First-principles data

| Formula | Space group | Theory | Formation energy from the elements [eV per atom] |
|---|---|---|---|
| La3NiGa10 | Immm | r²SCAN+rVV10 | -0.7 |